Calculated properties

Ba4SbI5 (C2/m)
functional: HSE06 hybrid DFT
hole effective mass m_h* harmonically averaged over directions: 0.767 mₑ

RbScTeSe (No. 1)
functional: r2SCAN meta-GGA
hole effective mass m_h* harmonically averaged over directions: 0.397 mₑ
Γ-point frequency of the computational cell's topmost phonon branch: 255.2 1/cm
energy of mixing ΔE_mix (reference states: RbScTe2 and RbScSe2, both in space group R-3m): 17.59 meV per atom

Fr2CuAgS4 (No. 38)
functional: r2SCAN meta-GGA
remark: doubtful
hole effective mass m_h* harmonically averaged over directions: 1.966 mₑ

VRuP (No. 216)
functional: r2SCAN meta-GGA
hole effective mass m_h* harmonically averaged over directions: 0.710 mₑ

SrO3 (Aea2)
functional: r2SCAN meta-GGA
hole effective mass m_h* harmonically averaged over directions: 2.106 mₑ

KAgAlGaS4 (No. 82)
functional: DFT-LDA
hole effective mass m_h* harmonically averaged over directions: 1.936 mₑ
energy of mixing ΔE_mix (reference states: KAgGa2S4 and KAgAl2S4, both in space group I-42m): 0.675 meV per atom

CdHgZn2S4 (P-42m)
functional: SOGGA
hole effective mass m_h* harmonically averaged over directions: 0.251 mₑ

Mg3Zn2Se2Te3 (No. 44)
functional: HSE06 hybrid DFT
remark: doubtful
hole effective mass m_h* harmonically averaged over directions: 0.431 mₑ

InGa4P4Sb (No. 8)
functional: DFT (PBEsol)
remark: doubtful
hole effective mass m_h* harmonically averaged over directions: 0.143 mₑ

LiCuSc2Se4 (No. 121)
functional: r2SCAN meta-GGA
remark: doubtful
hole effective mass m_h* harmonically averaged over directions: 2.035 mₑ

LuSc3O6 (No. 148)
functional: DFT (PBEsol)
remark: doubtful
hole effective mass m_h* harmonically averaged over directions: 1.220 mₑ

YMoN3 (No. 40)
functional: DFT (PBEsol)
hole effective mass m_h* harmonically averaged over directions: 0.829 mₑ
Voigt–Reuss–Hill shear modulus: 62.14 GPa
E_Hill: 161.7 GPa
Poisson's ratio (Voigt–Reuss–Hill average): 0.301
aggregate compressional wave velocity V_P: 6.449 km/s

In4AlP5 (No. 119)
functional: DFT (PBEsol)
hole effective mass m_h* harmonically averaged over directions: 0.175 mₑ
Voigt–Reuss–Hill shear modulus: 34.39 GPa
E_Hill: 88.77 GPa
elastic stiffness c11: 124.6 GPa
elastic stiffness c12: 32.80 GPa

NaLuPo2 (No. 166)
functional: DFT (PBEsol)
hole effective mass m_h* harmonically averaged over directions: 0.170 mₑ
Voigt–Reuss–Hill shear modulus: 17.89 GPa
E_Hill: 44.66 GPa
elastic stiffness c11: 62.10 GPa
elastic stiffness c12: 16.93 GPa

Cs4HCl2Br (P2/m)
functional: vdW-DF-cx
remark: doubtful
hole effective mass m_h* harmonically averaged over directions: 3.506 mₑ

Ag2MnSiS3Se (No. 8)
functional: DFT-LDA
remark: doubtful: the gap is so narrow that the bands may be inverted
hole effective mass m_h* harmonically averaged over directions: 0.967 mₑ

Na7LiS4 (No. 6)
functional: r2SCAN meta-GGA
hole effective mass m_h* harmonically averaged over directions: 0.901 mₑ
Γ-point frequency of the computational cell's topmost phonon branch: 320.2 1/cm
energy of mixing ΔE_mix (reference states: Li2S and Na2S, both in space group Pnma): -1.318 meV per atom

BeCd3Te2Se2 (No. 35)
functional: WC
remark: doubtful
hole effective mass m_h* harmonically averaged over directions: 0.560 mₑ

N2Se3O (Cc)
functional: r²SCAN+D3(BJ)
hole effective mass m_h* harmonically averaged over directions: 2.818 mₑ

K2LiScI6 (No. 87)
functional: r2SCAN meta-GGA
hole effective mass m_h* harmonically averaged over directions: 1.432 mₑ
Γ-point frequency of the computational cell's topmost phonon branch: 225.7 1/cm

YAgS2 (C2/m)
functional: r2SCAN meta-GGA
hole effective mass m_h* harmonically averaged over directions: 0.479 mₑ

RbLi2AsBr6 (R-3)
functional: optB88-vdW
hole effective mass m_h* harmonically averaged over directions: 2.157 mₑ
Voigt–Reuss–Hill shear modulus: 8.51 GPa
E_Hill: 21.94 GPa
elastic stiffness c11: 37.59 GPa
elastic stiffness c12: 12.94 GPa

RbCsZn2As2 (No. 164)
functional: TASK
hole effective mass m_h* harmonically averaged over directions: 0.177 mₑ

KAuCdS2 (No. 13)
functional: DFT-LDA
hole effective mass m_h* harmonically averaged over directions: 0.819 mₑ

HfSi2GeO8 (No. 65)
functional: r²SCAN+rVV10
hole effective mass m_h* harmonically averaged over directions: 1.589 mₑ

Ca4SrO5 (No. 87)
functional: r2SCAN meta-GGA
remark: doubtful
hole effective mass m_h* harmonically averaged over directions: 0.901 mₑ

BaAsH (No. 160)
functional: GLLB-SC
hole effective mass m_h* harmonically averaged over directions: 0.356 mₑ

BeZn3S3Se (No. 160)
functional: AM05
hole effective mass m_h* harmonically averaged over directions: 0.398 mₑ

Sr3CaS4 (No. 123)
functional: MVS
hole effective mass m_h* harmonically averaged over directions: 0.581 mₑ

LiSrSb (No. 194)
functional: DFT-LDA
hole effective mass m_h* harmonically averaged over directions: 0.172 mₑ

Ca2CdO3 (No. 71)
functional: optB88-vdW
hole effective mass m_h* harmonically averaged over directions: 1.151 mₑ

CaMgSeS (No. 38)
functional: r2SCAN meta-GGA
remark: doubtful
hole effective mass m_h* harmonically averaged over directions: 0.499 mₑ